a freestanding (001)-oriented Hf0.5Zr0.5O2 thin film 12 cation layers thick, cut from the ferroelectric orthorhombic Pca2_1 phase (polar axis along c, alternating Hf and Zr planes, clean surfaces labeled by the as-cut polarization) was studied in PBEsol on r2SCAN+rVV10 geometries (remark: not checked against measurements; the film left that phase as it relaxed, and what it became depends on the search), where its surface excess energy per unit area relative to the parent crystal, averaged over both sides equals 1.660 J/m2, its relative energy ΔE referenced to monoclinic P21/c bulk equals 284.2 meV per cation and its E_vac(P+ face) − E_vac(P− face) equals -0.01 eV. a freestanding (011)-oriented HfO2 thin film 8 cation layers thick, cut from the ferroelectric orthorhombic Pca2_1 phase (polar c axis, coverage of 5 H2O per 37 Å² on each face) was studied in one-shot HSE06 on r2SCAN+rVV10 orbitals and geometries (remark: not checked against measurements; includes the effect of the field from its faces' net charge), where its surface excess energy per unit area relative to the parent crystal and gaseous H2O at 0 K, averaged over both sides equals -0.407 J/m2 and its energy with respect to the bulk monoclinic (P21/c) phase and isolated H2O at 0 K equals -46.0 meV per cation. Within PBEsol on r2SCAN+rVV10 geometries, a free-standing (100) film of 8 cation layers cut from tetragonal (P42/nmc) ZrO2 (indexed on a 3.6 × 3.6 × 5.2 Å cell, at +3% biaxial strain, bare) (remark: not checked against measurements; the film left that phase as it relaxed, and what it became depends on the search) is found to have a (E_slab − N·E_bulk)/(2A), with E_bulk at the same strain as the slab of 1.173 J/m2, an energy with respect to strain-free monoclinic bulk (P21/c) of 501.0 meV per cation and a magnitude of the vacuum-level step across the film of 0.00 eV.